Calculated properties

At the DFT-r2SCAN level, hexagonal ErAuSn (#186) (remark: doubtful: the average over energy may be far from the value at the Fermi level itself, and can even change the other way) shows a density of states N(E) averaged over approximately EF ± 0.2 eV of 2.115 states/eV per atom.
According to DFT-HSE06, a (10-10) slab of hexagonal FePt2 (#189) (6.4 Å film) has a vacuum work function of 5.03 eV.
At the DFT-HSE06 level, neutral Li_{i} in triclinic LaTl5S4 (#2) (30-atom cell) shows a theoretical largest gap near EF of 1.082 eV and a theoretical HOMO-LUMO energy gap ΔEHL of 0.000 eV.
At the mBEEF level, the (100) surface of Cu2P (P4/nmm) (10.9 Å film) shows a density of states N(E) averaged over approximately EF ± 0.2 eV of 0.343 states/eV per atom.
At the MGGAC level, a (1 1 0) slab of tetragonal Ti2TaGe (#123) (11.7 Å film) shows a density of states N(E) averaged over approximately EF ± 0.2 eV of 0.795 states/eV per atom.
At the DFT-PBEsol level, a (010)-cut slab of Ru3Ga2Al (about 13 Å thick ({110} on the underlying cubic axes), with Ge for the outermost Ga) shows a vacuum work function of 4.78 eV.
According to DFT-r2SCAN, orthorhombic Si3C4 (#44) has a cell parameter a of 2.941 Å, a unit-cell edge length b of 3.004 Å and a unit-cell parameter c of 31.09 Å.
According to BEEF-vdW, trigonal Cd2Zn6S5Te3 (#156) has a theoretical HOMO-LUMO energy gap ΔEHL of 0.000 eV.
At the DFT-r2SCAN level, neutral Pt_{Co} in rhombohedral Sc2Co3Pt (#166) (24-atom cell) shows a density of states N(E) averaged over approximately EF ± 0.4 eV of 0.596 states/eV per atom, a spin polarization near EF of -29.94 %, a total magnetization of the cell of 12.8 μ_B and a largest local magnetic moment (spin contribution) of 1.663 μ_B.
At the DFT-HSE06 level, the (100) surface of BaMgAu2Ga (I-4m2) (4.4 Å film) shows a theoretical VBM–CBM gap of 0.00 eV.
At the SOGGA level, a (1 1 0) slab of orthorhombic MoPt2Ge3 (#26) (10.1 Å film) shows a theoretical VBM–CBM gap of 0.00 eV.
At the DFT-r2SCAN level, Mg_{In} (site 3 of 3) in orthorhombic Ba2Ag3In4Ga (#21) (1 in 12) shows a density of states N(E) averaged over approximately EF ± 0.4 eV of 0.512 states/eV per atom.
According to DFT-HSE06, a (10-10)-cut slab of MgPd3Cu2 (about 7 Å thick ({211} on the underlying cubic axes), with Au for the outermost Cu) has a vacuum work function of 4.90 eV.
At the DFT-r2SCAN level, Zn substituting for C (2-fold site) in Mg2C3 (Pnnm) (1 in 24) shows an energy of substitution of 4.93 eV.
According to rev-vdW-DF2, neutral Al_{i} in hexagonal Nb4AlC2As (#187) (32-atom cell, from the pure elements) (remark: doubtful: it includes the strain energy of another functional's geometry) has an E_form of 0.99 eV.
According to DFT-r2SCAN, a (100)-cut slab of AgBS2 (about 13 Å thick (on the ordered crystal's own axes)) has an ionization energy of 5.91 eV.
At the DFT-r2SCAN level, neutral V_{O} (next to 3 In and 1 Zn) in monoclinic CdZnIn4O8 (#12) (28-atom cell) shows an average outward breathing displacement of the defect's nearest neighbours of 0.009 Å and a largest displacement of a host atom of 0.225 Å.
According to SCAN+rVV10, a (1 0 1) slab of tetragonal Ga6Sn (#125) (9.4 Å film) has a vacuum work function of 4.35 eV.
According to DFT-HSE06, trigonal SrMg2H6 (#162) has a theoretical largest gap near EF of 3.987 eV and a theoretical HOMO-LUMO energy gap ΔEHL of 3.987 eV.
According to DFT-HSE06, trigonal Li2Sb (#159) has a theoretical HOMO-LUMO energy gap ΔEHL of 0.000 eV.
At the TASK level, a (111)-cut slab of Cs2ThI6 (about 14 Å thick (on the ordered crystal's own axes), with Br for the outermost I) shows an EA of 1.92 eV.
According to GAM, neutral V_{Pd} (site 4 of 7) in orthorhombic Pd13In3 (#38) (32-atom cell) has a density of states N(E) averaged over approximately EF ± 0.4 eV of 0.777 states/eV per atom.
At the rMS-RPBEl level, the (10-10) surface of Mg3RuRh2Sn3 (P-62m) (13.0 Å film) (remark: doubtful: it includes the strain energy of another functional's geometry) shows a γ_surf of 1.30 J/m².
At the DFT-HSE06 level, Te_{As} in B1 InAs (1 in 16) (remark: doubtful) shows a density of states N(E) averaged over approximately EF ± 0.4 eV of 0.483 states/eV per atom.
At the DFT-r2SCAN level, a (1 0 0) slab of tetragonal Rh2Pt (#139) (5.4 Å film) (remark: doubtful) shows a density of states N(E) averaged over approximately EF ± 0.2 eV of 1.964 states/eV per atom.
At the DFT-HSE06 level, Ca substituting for K in KAg2AlF6 (R-3) (1 in 4) shows a theoretical largest gap near EF of 3.888 eV and a theoretical HOMO-LUMO energy gap ΔEHL of 0.000 eV.
According to HISS, a (10-10) slab of trigonal Zn2Al7 (#162) (4.2 Å film) has a vacuum work function of 4.38 eV.
At the DFT-r2SCAN level, PtCu2Zn3 (P-3m1) (remark: doubtful) shows a density of states N(E) averaged over approximately EF ± 0.4 eV of 0.271 states/eV per atom.
At the DFT-r2SCAN level, monoclinic CuCdAlS3 (#8) shows an enthalpy of formation of -0.91 eV atom⁻¹.
According to HSE06+D3, a freestanding sheet of monoclinic ZrTeS4 (#12) (3 layers) has a theoretical VBM–CBM gap of 1.61 eV.
According to r²SCAN+D4, Ga_{Cu} in cubic CuBC4N4 (#215) (1 in 4) has a total magnetization of the cell of 2 μ_B and a largest local magnetic moment (spin contribution) of 0.089 μ_B.
According to DFT-HSE06, the (100) surface of SrPd4Bi2 (P42/mnm) (12.3 Å film) has a theoretical VBM–CBM gap of 0.00 eV.